When I-42d CuAlSe2(110) on F-43m ZnSe(110) is calculated with r2SCAN+rVV10 with HSE06 band edges, the valence band step from ZnSe to CuAlSe2 is 0.366 eV and the conduction band step from ZnSe to CuAlSe2 is 0.334 eV. We ran r2SCAN+rVV10 with HSE06 band edges on cubic InAs(110)/monoclinic As2Te3(201) and found that its valence band step from As2Te3 to InAs is 0.197 eV and its conduction band step from As2Te3 to InAs is -0.177 eV.